Computed values

When orthorhombic Ag2S3 (silver sulfide) [Fdd2] is calculated with HSE06, the calculated widest gap near the Fermi level is 1.964 eV and the calculated gap between filled and empty levels is 1.964 eV. We ran HSE06 on tetragonal Ta4CrW3N4 (tantalum chromium tungsten nitride) [I4mm] and found that its transverse speed of sound in a polycrystal is 3.595 km/s and its elastic Debye temperature is 519.3 K.